DFT results

HfTi2VSe8 (space group P2/m) by HSE06+D3(BJ) (remark: doubtful: it includes the strain energy of another functional's geometry) → energy of formation -1.21 eV/atom